First-principles data

amorphous InGaZnO₄, O atom (bonded to 2 In, 1 Ga and 1 Zn; 3.25 Å from the defect) at interstitial H (charge +1; as a hydroxyl; nearest metals Zn at 2.2 Å, Zn at 2.4 Å, Zn at 2.7 Å, In at 2.7 Å and In at 2.9 Å) by r2SCAN (remark: such values missed their lab check; a learned potential made the glass) → ¹⁷O quadrupolar coupling constant C_Q -2.69 MHz, EFG asymmetry parameter η 0.52